Within r2SCAN meta-GGA, an NbOI2-type monolayer of NbOF2 (relaxed from a polar start) (remark: not checked against measurements; another form is lower than the polar one) is found to have a lattice constant along the metal–oxygen chains of 3.850 Å, a lattice constant along the halogen-bridged axis of 5.946 Å, a thickness from atomic positions (z_max − z_min) of 3.15 Å, a Δd_M–M, long minus short metal–metal distance across the halogen bridges of 0.557 Å, a 2D in-plane polarisation of 133 pC/m and a Z_eff per metal atom over its polar displacement of 9.9 e.